Simulation summary

crystal; space group; method; lattice parameter a [Å]; lattice parameter b [Å]; cell length c [Å]; density [g/cc]; mean nearest-neighbour (NN) spacing [Å]; minimum first-shell distance around Ag [Å]; experimental value
orthorhombic Ag2S; Cmcm; GGA-PBEsol; 4.651; 6.937; 7.200; 7.085; 2.417; 2.391; Ag2S (α, monoclinic, P21/c): density 7.26 g/cm³ (X-ray)